Calculated properties

Task: estimate the HSE06 ΔSCF on r2SCAN+rVV10 geometries result for a Si atom (in a molecule with no bond to the surface; bonded to N and 3 C) of intact adsorbed SiMe3(NEt2) on low-cristobalite SiO2 (101) facet terminated by single silanols at 4.9/nm² (coverage 0.61 per nm²) (remark: its lab check passed, but had no case like this).
Answer: EB(Si 2p3/2) (adsorbate-free surface E_vac = 0, calibrated to one experimental line) 105.97 eV and ΔEB(Si 2p3/2) relative to the substrate line -2.72 eV

Task: estimate the r2SCAN ΔSCF on r2SCAN+rVV10 geometries result for a surface Si atom (bonded to O and 3 Si; 1.5 Å below the surface's top heavy atom; one of 4 alike) of (OH + H)/Si(100)-(2×1) (one pair per dimer, all OH on one side of the row).
Answer: Si 2p3/2 ionization potential (IP, relative to vacuum, aligned to one experimental line) 104.55 eV, ΔEB(Si 2p3/2) relative to the substrate line 0.98 eV, Si 2p3/2 BE shift from the substrate line (initial-state part only) 0.60 eV and final-state term of ΔEB(Si 2p3/2) relative to the substrate peak 0.38 eV

Task: estimate the r2SCAN ΔSCF on r2SCAN+rVV10 geometries result for a surface Si atom (bonded to 3 Co and 2 Si, and to N of the adsorbate; 0.1 Å above the adsorbate-free surface's top heavy atom) beside intact adsorbed Sn(NMe2)4 on pristine CoSi2(111) terminated by a complete Si–Co–Si triple layer (coverage 0.91 per nm²) (remark: its lab check passed, but had no case like this; partly dissociated, with a bond stretched by over 18%; at best metastable, as a reacted form is lower).
Answer: Si 2p3/2 core-electron binding energy (CEBE) from EF on a scale anchored to one measured line 99.50 eV, ΔEB(Si 2p3/2) relative to the substrate line 0.11 eV, Si 2p3/2 BE shift from the substrate line (initial-state part only) 0.09 eV and final-state term of ΔEB(Si 2p3/2) relative to the substrate peak 0.02 eV

Task: estimate the r2SCAN ΔSCF on r2SCAN+rVV10 geometries result for a surface Si atom (bonded to 4 Ni and Si, and to O of the adsorbate; 0.1 Å above the adsorbate-free surface's top heavy atom) beside intact adsorbed HCOOH on bare (010) surface of NiSi (space group Pnma, b < a and b < c) (coverage 0.89 per nm²) (remark: its lab check passed, but had no case like this; the thin slab distorts; the surface is metastable, as it has a lower form).
Answer: Si 2p3/2 core-electron binding energy (CEBE) from EF on a scale anchored to one measured line 99.88 eV, ΔEB(Si 2p3/2) relative to the substrate line 0.32 eV, Si 2p3/2 BE shift from the substrate line (initial-state part only) 0.09 eV and final-state term of ΔEB(Si 2p3/2) relative to the substrate peak 0.23 eV